{"compound": "AsCoTe", "space_group": "P2_13", "system": "Se(As) defect, 1 in 16", "method": "r2SCAN", "lattice constant a [Å]": 5.994, "mean distance from the doped site to its 4 nearest neighbours [Å]": 2.486, "change in volume per atom [%]": 0.267}
{"compound": "Ba2CaF6 (barium calcium fluoride)", "space_group": "Immm", "system": "Sr(Ba) defect, 1 in 8", "method": "r2SCAN", "lattice constant a [Å]": 4.194, "lattice constant b [Å]": 5.955, "lattice constant c [Å]": 12.44, "mean distance from the doped site to its 8 nearest neighbours [Å]": 2.537, "change in volume per atom [%]": -1.632}